DFT (PBEsol) predicts that tetragonal YAgTe2 (space group P-42_1m, No. 113) (+2% [110] uniaxial strain, lateral dimensions fixed) has a mean nearest-neighbour (NN) spacing of 2.896 angstrom, a min. Y–1NN distance of 2.966 angstrom and a maximum distance from Y to its first-shell neighbors of 3.183 angstrom. DFT (PBEsol) predicts that tetragonal Zr2Ag (space group I4/mmm, No. 139) (P = 6 GPa) has a lattice constant a of 3.123 angstrom, a lattice parameter c of 12.02 angstrom, a density of 8.220 g/cm^3, a mean nearest-neighbour (NN) spacing of 2.945 angstrom, a min. Zr–1NN distance of 2.945 angstrom and a maximum distance from Zr to its first-shell neighbors of 3.123 angstrom. Measurements on Zr2Ag (MoSi2 type, I4/mmm) at ambient pressure find a = 3.246, c = 12.004 Å.